Calculated properties

When Sn4Se5S3 in Cm is calculated with r2SCAN, the alloy formation enthalpy from the Fd-3m parent compounds SnS2 and SnSe2 is 4.935 meV atom⁻¹.
When Sn4Se7S in R3m is calculated with PBEsol+D3(BJ) (remark: doubtful: it includes the strain energy of another functional's geometry), the alloy formation enthalpy from the Fd-3m parent compounds SnS2 and SnSe2 is 1.683 meV atom⁻¹.